First-principles data

We ran DFT (r2SCAN) on Zr₄C₂NO [R3̄m, rhombohedral] and found that its unit-cell parameter a is 3.285 Å and its c is 32.39 Å.
When a gold substitutional on lead in lead tin sulfide (PbSnS₂) [P3m1, trigonal] (on 1 of 9 sublattice sites) is calculated with rVV10, the near-Fermi-level density of states (DOS, window half-width ≈ 0.4 eV) is 0.202 states/eV per atom.
We ran r2SCAN+SOC on an aluminum substitutional on zinc in zinc nickel selenide (ZnNi₂Se₄) [I4₁/amd, tetragonal] (on 1 of 4 sublattice sites) and found that its near-Fermi-level density of states (DOS, window half-width ≈ 0.4 eV) is 0.634 states/eV per atom.
When Co substituting for Mo in 2H-MoSe2 [P63/mmc] (1 in 8) is calculated with PBEsol+DMFT, the largest long-lived d-shell local moment in the paramagnetic state is 0.529 μ_B and the max. d-shell μ_inst is 1.780 μ_B.
When InAl4BP6 [Cm] is calculated with DFT (r2SCAN), the average volume per atom is 19.8 Å³ per atom.
We ran BEEF-vdW on the (010) surface of SrZnSn2 [P21/m] (4.5 Å film) (remark: doubtful) and found that its near-Fermi-level density of states (DOS, window half-width ≈ 0.2 eV) is 0.638 states/eV per atom.
We ran hybrid DFT (HSE06) on the (101) surface plane of Ta-Nb compound Ta₅Nb₂ [I4/mmm, tetragonal] (9.7 Å thick film) and found that its near-Fermi-level density of states (DOS, window half-width ≈ 0.2 eV) is 0.790 states/eV per atom.
We ran DFT (PBEsol) on a neutral oxygen self-interstitial in Na₆OTe₂ [P3̄m1, trigonal] (supercell of 27 atoms) and found that its calculated maximum bandgap in the neighbourhood of the Fermi energy is 1.504 eV and its calculated highest occupied to lowest unoccupied eigenvalue gap is 1.504 eV.
We ran rVV10 on a sheet of 4Hb-TaS2 [P63/mmc] (2 layers) and found that its cleavage energy Ecl is 0.54 J m⁻².
When a neutral Li interstitial in MgZn7S4Se4 [P3m1] (48-atom cell, from the pure elements) is calculated with hybrid DFT (HSE06) (remark: doubtful: it includes the strain energy of another functional's geometry), the formation energy E_f is 1.22 eV.
When nickel boride (NiB) [Pnma, orthorhombic] is calculated with DFT (r2SCAN), the Debye temperature from elastic constants is 685.4 K.
When the (010) surface plane of alpha-OsP₄ (18.7 Å thick film) is calculated with hybrid DFT (HSE06), the average distance from each atom to its closest neighbor is 2.205 Å, the separation of the film's two opposite outermost atomic planes is 18.06 Å and the shortest interatomic distance is 2.138 Å.